Calculated properties

Crystal; Case; Method; Shortest Ga–Mo interatomic distance [angstrom]; Deformation energy, E_def, of the 2D sheet [eV]
one Ga adatom on free-standing monolayer 1H-MoS2 with one Mo replaced by Re; transition state for permeation through the layer; r2SCAN+rVV10; 2.56; 6.36